Calculated properties

Q: What does HISS give for the (11-20) surface of BaMgAsH (space group P3m1) (6.8 Å film)?
A: The ionization energy is 4.6 eV.

Task: estimate the vdW-DF3-opt1 result for the (101) surface of scheelite-type hafnium germanate (4.4 Å film).
Answer: ionization energy 7.2 eV